DFT results

crystal, space group, system, method, "electronic density of states at the Fermi energy, N(EF) [states/(eV atom)]"
nickel silicide (NiSi₂), #225, "unsupported 0.45-nm-thick nanosheet with (100) faces, made, atomic layers: 3, termination: Si on both faces", RPBE on rescaled r2SCAN geometries, 0.556
Mo3Si, Pm-3n, "randomly placed Mo atoms on Si sites, 12.0 per 100 lattice sites, or 48% of the Si sites", LDA on PBEsol geometries, 0.64
cobalt silicide (CoSi₂), #225, "freestanding NW (wire axis ∥ [110], D = 0.87 nm), modeled as a periodic Co₆Si₁₂ cell of 18 atoms", RPBE on rescaled r2SCAN geometries, 0.405
CoSi, P213, "randomly placed Si vacancies, 3.1 per 100 lattice sites, or 6% of the Si sites, begun with parallel moments", DFT-PBEsol, 0.69